First-principles data

rhombohedral ZnCdTi3O8 (zinc cadmium titanium oxide) (space group R3m, No. 160)
functional: HSE06
remark: doubtful: it includes the strain energy of another functional's geometry
ΔH_mix relative to Zn2Ti3O8 (R-3m) and Cd2Ti3O8 (R-3m): 15.87 meV per atom